First-principles data

crystal; symmetry; case; method; remark; result
Hg₂SSe; P3m1; (112̄0) surface, d_slab = 6.4 Å; PBE; doubtful: it includes the strain energy of another functional's geometry; E_surf 0.12 J m-2
LiTi₃S₆; P3̄m1; -; PBE+D3(BJ); -; "cell parameter a 3.366 Å; c 17.15 Å"
Mg₃SeTe₂; I4̄m2; manganese dopant on a magnesium site (Mn_Mg) (next to 2 Se and 2 Te), Mn doping level: 6.67%; optB88-vdW; -; "total spin moment per cell 5 Bohr magnetons; largest atomic spin magnetic moment 4.414 Bohr magnetons"
W6Re; C2/m; -; PBEsol+SOC; -; density of electronic states g(E) within roughly 0.4 eV on either side of the Fermi level 0.645 states/eV per atom
FeB-type hafnium monosilicide; -; neutral silicon-on-hafnium antisite defect (Si_Hf), 32-site supercell; LAK; -; density of electronic states g(E) within roughly 0.4 eV on either side of the Fermi level 0.313 states/eV per atom
B3AlP2As2; Cm; (010) surface, 3.4 Å film; LDA; doubtful: it includes the strain energy of another functional's geometry; E_surf 0.90 J m-2
FeCo₂Si₆; P3̄m1; -; PET-OMat-S (machine-learned potential); -; volume per atom 12.9 Å³ per atom
TiNbRu₂; Fm3̄m; (110) surface, d_slab = 6.6 Å; PBEsol; -; work function Φ 4.59 eV
cerussite (lead carbonate); Pnma; (010) surface, d_slab = 7.7 Å; PBEsol; -; CBM depth below vacuum 3.29 eV
GeSi₇; Cmm2; (010) surface, H-capped slab of thickness 19.0 Å; HSE06@PBE; -; CBM depth below vacuum 3.70 eV
TiTaSi₄; Amm2; (010) surface, d_slab = 5.3 Å; r2SCAN; -; density of electronic states g(E) within roughly 0.2 eV on either side of the Fermi level 0.602 states/eV per atom
Cd₈Zn₄Se₅S₃Te₄; P1; -; PBEsol; -; "hole effective mass m_h* harmonically averaged over directions 0.216 mₑ; energy of mixing ΔE_mix (reference states: Cd₂ZnSe₂Te and Cd₂ZnS₂Te, both in space group Cm) -2.246 meV atom⁻¹"